Simulation summary

## a-HfO₂ (6.7 OH/nm²), reaction Hf(NEtMe)4 → HfC12H32N4(H)* (in which the surface's O-H bond parts, with what it took from the surface in brackets; Hf(NEtMe)4 = tetrakis(ethylmethylamido)hafnium) at a full inhibitor layer of bis(dimethylamino)dimethylsilane (bound by SiMe2(NMe2)2 + H* → SiC4H12N* + C2H7N; 1.7 per nm²), supercell area 1.19 nm², p_gas = 10 Pa
transition-state theory on HSE06-D3(BJ)//r²SCAN+rVV10 results
remark: not checked against measurements; a product has no bond to the surface, and might desorb; one patch of a glass that a learned potential made; the product can fall back, so it assumes a further step that takes 1 s; with estimated vibrations
log10(net TOF / s⁻¹) at 150 °C, without competing reactions: -10.9
log10(net TOF / s⁻¹) at 250 °C, without competing reactions: -12.3
log10(net TOF / s⁻¹) at 350 °C, without competing reactions: -13.3